When a (10-10)-oriented surface of wadeite (K2ZrSi3O9) is calculated with r2SCAN meta-GGA, the ionization energy is 6.55 eV.

When a (1 -1 0)-oriented surface of Gd3CuO6 [P-1] is calculated with r2SCAN+U+rVV10, the ionization energy is 5.95 eV.